DFT results

Formula & Space group & Theory & Remark & Result \\
\hline
Hf2N2O & #12 & LAK & - & calculated band gap 2.63 eV \\
Ge3Sn2Se5 & #139 & DFT-PBEsol & - & ΔEf -0.29 eV per atom \\
tetragonal CHN & I4mm & MS-PBEl & doubtful & orientationally averaged effective hole mass (harmonic average) 3.145 m_e \\
Sc2AsSb & #194 & DFT (r2SCAN) & - & ΔEf -1.36 eV per atom \\